{"compound": "I-doped Pd(111) (one substitutional dopant, site 4.5 Å below the surface)", "method": "BEEF-vdW on rescaled rev-vdW-DF2 geometries", "remark": "the same calculation in rev-vdW-DF2 missed its lab check on pure metals", "E_sub (I from HI(g) − ½H2(g), Pd to Pd(s)) [eV]": 0.28}
{"compound": "Cu2O(100) with 5.6×10¹⁴ cm⁻² bridging OH (copper native oxide model)", "system": "reaction O-H* + Ru(EtCp)(dmpd) → O-Ru(EtCp)* + Hdmpd (Ru(EtCp)(dmpd) = (2,4-dimethylpentadienyl)(ethylcyclopentadienyl)ruthenium), lateral cell area 1.43 nm², under 10 Pa of gas", "method": "transition-state theory on optB88-vdW//r2SCAN+rVV10", "remark": "not checked against measurements", "E_A (Arrhenius) for volatile product desorption at 250 °C [eV]": 0.80, "log10 of the rate coefficient for desorption of the gaseous product in s⁻¹ at 250 °C": 12.0}
{"compound": "one H atom on free-standing monolayer h-BN with a four-atom hole (one N and its three neighbours) whose 6 rim atoms are replaced by O", "system": "TS geometry for crossing the membrane", "method": "HSE06-D3(BJ) on r2SCAN+rVV10 geometries", "total spin moment M_s [μB]": 1, "calculated band gap at Γ for a periodic sheet of 68 atoms [eV]": 5.06}
{"compound": "molybdenum nitride MoN", "space_group": "Pnma", "system": "W dissolved, Δμ_i ≤ 0 and vacancy E_f ≥ 0 as the only bounds on the rich limits, no limits from other compounds", "method": "PBEsol on r2SCAN geometries", "remark": "the same calculation in r2SCAN missed its lab check; the perfect host can distort, which makes this less sure; this route is in doubt", "Mo-rich equilibrium activation enthalpy of diffusion via V_Mo, with its most stable site as the zero of energy [eV]": 4.05, "N-rich equilibrium activation enthalpy of diffusion via V_Mo, with its most stable site as the zero of energy [eV]": 2.98}
{"compound": "zinc-blende SiGe", "space_group": "F-43m", "system": "P on Si's site next to interstitial H, an ordered alloy, charge +1, spin 1/2, about C3v symmetry, nucleus: H with 1 P at 1.50 Å and 1 Ge at 1.85 Å, part of the defect, 1.85 Å from the atom with the most spin", "method": "r2SCAN on HSE06 geometries", "remark": "this charge is never the stable one; rough, as it's sensitive to the k-mesh", "A_iso(¹H) [MHz]": -49.9, "¹H anisotropic hyperfine constant b (A∥ = a + 2b) [MHz]": 19.0}
{"compound": "Mo(211) with a single Mo adatom", "method": "transition-state theory on PBEsol with r2SCAN+rVV10's prefactor", "remark": "the same calculation in r2SCAN+rVV10 missed its lab check on barriers", "jump rate per path along the easiest diffusion direction at 25 °C [s⁻¹]": 54, "jump rate per path along the easiest diffusion direction at 100 °C [s⁻¹]": 7800, "jump rate per path along the easiest diffusion direction at 250 °C [s⁻¹]": 2.2e+06, "jump rate per path along the easiest diffusion direction at 400 °C [s⁻¹]": 5.2e+07}
{"compound": "clean α-Al2O3(0001)", "system": "O atom (bonded to C and Si, and to Al of the surface) of intact adsorbed SiMe3(OMe), coverage = 0.73/nm2", "method": "r2SCAN ΔSCF on r2SCAN+rVV10 geometries", "remark": "not checked against measurements; at best metastable, as a reacted form is lower", "core-level O 1s binding-energy shift (relative to O bonded to C and Si in gaseous SiMe3(OMe)) [eV]": 1.29, "initial-state part of the O 1s shift (relative to O bonded to C and Si in gaseous SiMe3(OMe)) [eV]": 2.31, "final-state (screening) part of the O 1s shift (relative to O bonded to C and Si in gaseous SiMe3(OMe)) [eV]": -1.02}
{"compound": "silicon (111) with a full monolayer of OH, one on each top-layer atom", "system": "etch step (*Si)3Si(OH) + HCl(g) → (*Si)3SiCl + H2O(g) (HCl replacing OH), simulation box with 1.15 nm² in-plane area", "method": "r2SCAN+rVV10", "remark": "the saddle covers only a later part of the step", "zero-point correction to the activation barrier (from the start of the path) [eV]": 0.06, "transition-state ZPVE relative to that of the separated reactants [eV]": 0.14}
{"compound": "InP (F-43m) with Si on 6.25% of the In sites (1.2×10²¹ cm⁻³)", "system": "periodic array of neutral dopants, at the undoped r2SCAN+rVV10 lattice, no spin-orbit coupling", "method": "TASK on r2SCAN geometries", "remark": "not checked against measurements", "calculated intrinsic band gap of the host material [eV]": 1.814}
{"compound": "decomposition of adsorbed Ni(PF3)2 to adsorbed Ni(PF3) and adsorbed PF3 on Al/Ni-terminated NiAl(110)", "method": "optB88-vdW//rev-vdW-DF2", "remark": "the same calculation in rev-vdW-DF2 missed its lab check", "activation energy from the adsorbed reactant [eV]": 0.54}
{"compound": "amorphous multicomponent oxide with In, Ga and Zn cations in a mole ratio of 2:1:1", "system": "O atom (bonded to 2 In, 1 Ga and 1 Zn; 3.05 Å from the defect) at interstitial H (charge +1; as a hydroxyl; nearest metals Zn at 2.2 Å, Ga at 2.4 Å, Zn at 2.4 Å, In at 2.6 Å and In at 2.8 Å)", "method": "DFT-r2SCAN", "remark": "not checked against measurements; a learned potential made the glass; without the cell's charged background, about 0.2 eV higher per unit of positive charge; with the core hole its sign may differ", "initial-state O 1s core-level binding energy shift relative to the O average in the defect-free film [eV]": 0.21, "initial-state O 1s core-level shift (CLS) from the same atom's binding energy in the pristine structure [eV]": 0.16}
{"compound": "the reaction CH3C(CH2)O* → CH2C(CH2)O* + H* on Ru(10-15)", "method": "RPBE//rev-vdW-DF2", "activation energy from the adsorbed reactant [eV]": 0.61}
{"compound": "gaseous MoOCl", "system": "10 Pa diluted in 100 Pa N2", "method": "unimolecular rate theory on ωB97M(2)//PBE0-D3(BJ)", "remark": "the same calculation in ωB97M-V missed its lab check on main-group rates", "lg(k_upper / s⁻¹) at 100 °C, one-step unimolecular decomposition, sum over channels": -55.3, "lg(k_upper / s⁻¹) at 200 °C, one-step unimolecular decomposition, sum over channels": -41.6, "lg(k_upper / s⁻¹) at 300 °C, one-step unimolecular decomposition, sum over channels": -32.7, "lg(k_upper / s⁻¹) at 400 °C, one-step unimolecular decomposition, sum over channels": -26.4}
{"compound": "monolayer WS2 on monolayer MoS2 in the antiparallel AbA BaB configuration", "system": "sites lettered from the bottom, anions in capitals, strained to a common lattice, doped by two symmetric gates, carriers at 300 K, atoms held fixed, steps are vacuum above minus below, each extrapolated to the plane midway between the outermost atoms", "method": "DFT (LDA)", "remark": "the same calculation in r2SCAN+rVV10 missed its lab check", "potential jump when doped with 3×10¹³ h⁺/cm² [mV]": 65.5, "potential jump when doped with 1×10¹³ h⁺/cm² [mV]": 49.9, "potential jump when doped with 0.3×10¹³ h⁺/cm² [mV]": 43.7, "electrostatic potential jump in the absence of free carriers [mV]": 41.0, "potential step at an electron density of 0.3×10¹³ cm⁻² [mV]": 50.5, "potential step at an electron density of 1×10¹³ cm⁻² [mV]": 70.6}
{"compound": "indium phosphide InP", "space_group": "F-43m", "system": "under [221] uniaxial tensile stress", "method": "DFT-r2SCAN", "tensile modulus at low strain [GPa]": 102}
{"compound": "uptake of one C2H5NO2 molecule by [NbO(OH)3(H2O)2](aq) to produce [NbO(C2H4NO2)(OH)2(H2O)](aq) with loss of 2 H2O", "system": "ligand, in any protonation state: glycinate", "method": "PBE0-D3(BJ)/SMD//B3LYP-D4 with no outer waters", "remark": "not checked against measurements, and ωB97M-V/SMD's mean absolute error on binding constants is 8.1 log units", "decimal logarithm of the equilibrium constant K at 25 °C": 7.4}